Within PBEsol on HSE06 geometries, F_i-V_Si in 4H-SiC (4H polytype, charge 0, spin 3/2, on the hexagonal site of Si, about Cs symmetry) (remark: such values missed their lab check; a state with opposed spins is lower; not HSE06's ground state; not corrected for spin contamination; values under 150 MHz may be the supercell's) is found to have a ZFS parameter D (spin-spin only) of 1147 MHz and a spin-spin ZFS parameter abs(E_SS) of 11 MHz.

Cl_C in diamond (C) (charge 0, spin 3/2, about C2v symmetry) was studied in HSE06 (remark: such values missed their lab check; the ground state is unsure; not corrected for spin contamination), where its ZFS parameter D (spin-spin only) equals 1511 MHz and its spin-spin ZFS parameter abs(E_SS) equals 296 MHz.

O_i-Ge_Si in low quartz (SiO2) (charge +2, spin 1, about C1 symmetry) was studied in HSE06 (remark: such values missed their lab check; not corrected for spin contamination), where its ZFS parameter D (spin-spin only) equals 59784 MHz and its spin-spin ZFS parameter abs(E_SS) equals 184 MHz.

Within PBEsol on HSE06 geometries, Au on Si's site next to interstitial C in diamond cubic Si (Fd-3m) (charge 0, spin 3/2, about Cs symmetry) (remark: such values missed their lab check; a state with opposed spins is lower; the ground state is unsure; not a gapped ground state in this method; not corrected for spin contamination; values under 150 MHz may be the supercell's) is found to have a ZFS parameter D (spin-spin only) of 196 MHz and a spin-spin ZFS parameter abs(E_SS) of 54 MHz.